r²SCAN+rVV10//rev-vdW-DF2 gives solid Ga(C2H6Se)Cl3 (C2H6Se has SMILES C[Se]C) (molecular crystal, space group Pbcm, 4 formula units per primitive cell) (remark: the same calculation in rev-vdW-DF2 missed its lab check on differences between like compounds; melting and decomposition are ignored) a log10 of the vapor pressure in Pa (25 °C) of -1.7, a log10 of the vapor pressure in Pa (50 °C) of -0.4, a log10 of the vapor pressure in Pa (100 °C) of 1.8, a log10 of the vapor pressure in Pa (150 °C) of 3.4 and a sublimation temperature at a vapor pressure of 1 Torr of 383 K.

PBE0-D4//rev-vdW-DF2 gives solid Ga2(OSiMe3)2Cl4 (molecular crystal, space group P21/c, 2 formula units per primitive cell, hypothetical packing copied from the Al analogue) (remark: the same calculation in rev-vdW-DF2 missed its lab check on differences between like compounds; melting and decomposition are ignored; this method overstates metal-organics' vapor pressures, on average over tenfold) a log10 of the vapor pressure in Pa (25 °C) of -1.0, a log10 of the vapor pressure in Pa (75 °C) of 1.6, a log10 of the vapor pressure in Pa (125 °C) of 3.6 and a sublimation temperature at a vapor pressure of 1 Torr of 360 K.

PBE0-D4//rev-vdW-DF2 predicts that solid W(acac)(OMe)3O (molecular solid crystallizing in P21/c, primitive cell containing 4 formula units) (remark: the same calculation in rev-vdW-DF2 missed its lab check on differences between like compounds; melting and decomposition are ignored; this method overstates metal-organics' vapor pressures, on average over tenfold) has a log10 of the vapor pressure in Pa (25 °C) of -1.6, a log10 of the vapor pressure in Pa (75 °C) of 1.1, a log10 of the vapor pressure in Pa (125 °C) of 3.2, a log10 of the vapor pressure in Pa (175 °C) of 4.8 and a sublimation temperature at a vapor pressure of 1 Torr of 371 K.

r²SCAN+rVV10//rev-vdW-DF2 gives solid-phase ZnCl2 (framework structure, space group I-42d, 2 formula units per primitive cell) (remark: the same calculation in rev-vdW-DF2 missed its lab check on differences between like compounds; melting and decomposition are ignored) a log10 of the vapor pressure in Pa (25 °C) of -13.1, a log10 of the vapor pressure in Pa (250 °C) of -1.7, a log10 of the vapor pressure in Pa (300 °C) of -0.4, a log10 of the vapor pressure in Pa (350 °C) of 0.7 and a sublimation temperature at a vapor pressure of 1 Torr of 702 K.

rev-vdW-DF2 predicts that solid Cd(Me)2 (molecular crystal, space group P21/c, 4 formula units per primitive cell) (remark: this method missed its lab check on differences between like compounds; melting and decomposition are ignored; this method overstates metal-organics' vapor pressures, on average over tenfold; this functional's sublimation energies depend on the pseudopotentials) has a log10 of the vapor pressure in Pa (-100 °C) of -0.5, a log10 of the vapor pressure in Pa (-50 °C) of 2.6, a log10 of the vapor pressure in Pa (0 °C) of 4.5, a log10 of the vapor pressure in Pa (25 °C) of 5.2 and a sublimation temperature at a vapor pressure of 1 Torr of 214 K.

rev-vdW-DF2 predicts that solid Zr2(C8H13O3)2(OiPr)6 (C8H13O3 has SMILES CC([O-])=CC(=O)OC(C)(C)C) (molecular solid crystallizing in P-1, primitive cell containing 2 formula units) (remark: this method missed its lab check on differences between like compounds; melting and decomposition are ignored; this method overstates metal-organics' vapor pressures, on average over tenfold; a very soft mode may overstate the entropy and pressure; this functional's sublimation energies depend on the pseudopotentials) has a log10 of the vapor pressure in Pa (25 °C) of -8.4, a log10 of the vapor pressure in Pa (125 °C) of -0.6, a log10 of the vapor pressure in Pa (175 °C) of 2.0, a log10 of the vapor pressure in Pa (225 °C) of 4.0 and a sublimation temperature at a vapor pressure of 1 Torr of 452 K.

rev-vdW-DF2 gives solid Al(hfac)3 (molecular solid, P21/c, 4 f.u. per primitive cell, assumed isostructural with the chromium analogue) (remark: this method missed its lab check on differences between like compounds; melting and decomposition are ignored; this method overstates metal-organics' vapor pressures, on average over tenfold; a very soft mode may overstate the entropy and pressure; this functional's sublimation energies depend on the pseudopotentials) a log10 of the vapor pressure in Pa (-25 °C) of -1.9, a log10 of the vapor pressure in Pa (25 °C) of 2.2, a log10 of the vapor pressure in Pa (75 °C) of 5.0 and a sublimation temperature at a vapor pressure of 1 Torr of 298 K.

r²SCAN-D4//rev-vdW-DF2 gives solid Al2(NiPr2)2H4 (molecular crystal, space group C2/c, 2 formula units per primitive cell) (remark: the same calculation in rev-vdW-DF2 missed its lab check on differences between like compounds; melting and decomposition are ignored; this method overstates metal-organics' vapor pressures, on average over tenfold; a very soft mode may overstate the entropy and pressure) a log10 of the vapor pressure in Pa (25 °C) of -1.8, a log10 of the vapor pressure in Pa (125 °C) of 2.8, a log10 of the vapor pressure in Pa (175 °C) of 4.3, a log10 of the vapor pressure in Pa (225 °C) of 5.4 and a sublimation temperature at a vapor pressure of 1 Torr of 380 K.

PBE0-D4//rev-vdW-DF2 predicts that solid Ru(C5Me5)(C5H7N2) (C5H7N2 has SMILES Cc1cc(C)[n-]n1) (molecular crystal structure, sp. gr. P212121, primitive cell containing 4 f.u.) (remark: the same calculation in rev-vdW-DF2 missed its lab check on differences between like compounds; melting and decomposition are ignored; this method overstates metal-organics' vapor pressures, on average over tenfold; a very soft mode may overstate the entropy and pressure) has a log10 of the vapor pressure in Pa (25 °C) of -0.3, a log10 of the vapor pressure in Pa (75 °C) of 2.2, a log10 of the vapor pressure in Pa (125 °C) of 4.1, a log10 of the vapor pressure in Pa (175 °C) of 5.5 and a sublimation temperature at a vapor pressure of 1 Torr of 346 K.

PBE0-D4//rev-vdW-DF2 gives solid Cu(C13H25N2)(C8H18Si2) (C13H25N2 has SMILES CC(=CC(C)=NCC(C)C)[N-]CC(C)C, C8H18Si2 has SMILES C[Si](C)(C)C#C[Si](C)(C)C) (molecular solid crystallizing in P-1, primitive cell containing 2 formula units) (remark: the same calculation in rev-vdW-DF2 missed its lab check on differences between like compounds; melting and decomposition are ignored; this method overstates metal-organics' vapor pressures, on average over tenfold; a very soft mode may overstate the entropy and pressure) a log10 of the vapor pressure in Pa (25 °C) of -1.9, a log10 of the vapor pressure in Pa (100 °C) of 2.4, a log10 of the vapor pressure in Pa (150 °C) of 4.3, a log10 of the vapor pressure in Pa (200 °C) of 5.9 and a sublimation temperature at a vapor pressure of 1 Torr of 368 K.

r²SCAN-D4//rev-vdW-DF2 gives solid-phase NbOCl3 (chain polymer in P-421m, Z(primitive) = 4) (remark: the same calculation in rev-vdW-DF2 missed its lab check on differences between like compounds; melting and decomposition are ignored; the crystal's vibrations may need more k-points) a log10 of the vapor pressure in Pa (25 °C) of -3.9, a log10 of the vapor pressure in Pa (125 °C) of 0.9, a log10 of the vapor pressure in Pa (175 °C) of 2.5, a log10 of the vapor pressure in Pa (225 °C) of 3.8 and a sublimation temperature at a vapor pressure of 1 Torr of 434 K.

PBE0-D4//rev-vdW-DF2 gives solid-state Ga(C5H11N)Cl3 whose C5H11N unit is written C1CCNCC1 in SMILES (molecular solid crystallizing in P-1, primitive cell containing 2 formula units) (remark: the same calculation in rev-vdW-DF2 missed its lab check on differences between like compounds; melting and decomposition are ignored; this method overstates metal-organics' vapor pressures, on average over tenfold) a log10 of the vapor pressure in Pa (25 °C) of -3.8, a log10 of the vapor pressure in Pa (125 °C) of 0.9, a log10 of the vapor pressure in Pa (175 °C) of 2.5, a log10 of the vapor pressure in Pa (225 °C) of 3.7 and a sublimation temperature at a vapor pressure of 1 Torr of 435 K.

r²SCAN-D4//rev-vdW-DF2 predicts that solid-phase BF3 (molecular solid crystallizing in P-1, primitive cell containing 8 formula units) (remark: the same calculation in rev-vdW-DF2 missed its lab check on differences between like compounds; melting and decomposition are ignored) has a log10 of the vapor pressure in Pa (-200 °C) of -9.8, a log10 of the vapor pressure in Pa (-150 °C) of -0.5, a log10 of the vapor pressure in Pa (-100 °C) of 3.3, a log10 of the vapor pressure in Pa (25 °C) of 7.1 and a sublimation temperature at a vapor pressure of 1 Torr of 154 K.

rev-vdW-DF2 predicts that solid-phase GeBr4 (molecular solid crystallizing in P21/c, primitive cell containing 4 formula units) (remark: this method missed its lab check on differences between like compounds; melting and decomposition are ignored; this functional's sublimation energies depend on the pseudopotentials) has a log10 of the vapor pressure in Pa (-50 °C) of -0.6, a log10 of the vapor pressure in Pa (0 °C) of 1.9, a log10 of the vapor pressure in Pa (25 °C) of 2.9, a log10 of the vapor pressure in Pa (50 °C) of 3.7 and a sublimation temperature at a vapor pressure of 1 Torr of 278 K.

rev-vdW-DF2 gives solid Rh(cod)(C5H5) (molecular crystal, space group P21/c, 4 formula units per primitive cell, hypothetical packing copied from the Co analogue) (remark: this method missed its lab check on differences between like compounds; melting and decomposition are ignored; this method overstates metal-organics' vapor pressures, on average over tenfold; a very soft mode may overstate the entropy and pressure; this functional's sublimation energies depend on the pseudopotentials) a log10 of the vapor pressure in Pa (25 °C) of -1.3, a log10 of the vapor pressure in Pa (50 °C) of 0.1, a log10 of the vapor pressure in Pa (100 °C) of 2.2, a log10 of the vapor pressure in Pa (150 °C) of 3.7 and a sublimation temperature at a vapor pressure of 1 Torr of 372 K.

r²SCAN-D4//rev-vdW-DF2 predicts that solid-state Cu4(C3H9O3P)4(O2CCF3)4 whose C3H9O3P unit is written COP(OC)OC in SMILES (molecular crystal, P-1, Z = 2 (primitive cell), ordered model of the disordered structure) (remark: the same calculation in rev-vdW-DF2 missed its lab check on differences between like compounds; melting and decomposition are ignored; this method overstates metal-organics' vapor pressures, on average over tenfold; a very soft mode may overstate the entropy and pressure) has a log10 of the vapor pressure in Pa (25 °C) of -8.2, a log10 of the vapor pressure in Pa (125 °C) of -1.5, a log10 of the vapor pressure in Pa (175 °C) of 0.7, a log10 of the vapor pressure in Pa (225 °C) of 2.5 and a sublimation temperature at a vapor pressure of 1 Torr of 487 K.